Computed values

formula & symmetry & method & remark & result \\
\hline
tetragonal Be3ZnPo4 & #121 & DFT (r2SCAN) & - & V/N 27 Å^3/atom \\
tetragonal SmBiV2O8 & #119 & DFT-PBEsol & 4f levels left out & calculated bandgap 2.8 eV \\